Computed values

r2SCAN meta-GGA gives Ni2BiS (space group Pmma) a formation enthalpy of -0.23 eV per atom. HSE06 hybrid DFT gives Ga2SiTe (space group P-4m2, No. 115) a formation enthalpy of -0.19 eV per atom. r2SCAN meta-GGA gives C14 WBe2 (11-20) a surface energy of 3.47 J m-2. r2SCAN meta-GGA gives the (01-12) surface of Sr3ZnTa2O9 (space group P-3m1) a surface energy of 1.11 J m-2.